First-principles data

At the N12 level, a neutral Mn-on-Ni antisite (site 2 of 5) in VMnNi$_{14}$ intermetallic (P4/mmm, #123) (supercell of 32 atoms) shows a density of states within about 0.4 eV of the Fermi level of 1.434 states/eV per atom, a spin polarisation near the Fermi level of -14.15 %, a net spin moment of the cell of 16.18 μB and a largest spin moment on one atom of 3.247 μB.